{"compound": "CrB-type YGe", "space_group": "Cmcm", "method": "MS-PBEl", "density of states within about 0.2 eV of the Fermi level [states/eV per atom]": 0.487, "mean Fermi velocity [10⁵ m/s]": 4.771}
{"compound": "SrNi2Sb2", "space_group": "P-3m1", "method": "HSE12s", "density of states within about 0.2 eV of the Fermi level [states/eV per atom]": 0.473}
{"compound": "In2Al2N3Sb", "space_group": "Pm", "method": "DFT (PBEsol)", "density of states within about 0.2 eV of the Fermi level [states/eV per atom]": 0.186}
{"compound": "AuCu2Zn", "space_group": "P4/mmm", "method": "rMS-RPBEl", "density of states within about 0.2 eV of the Fermi level [states/eV per atom]": 0.302, "mean Fermi velocity [10⁵ m/s]": 9.126}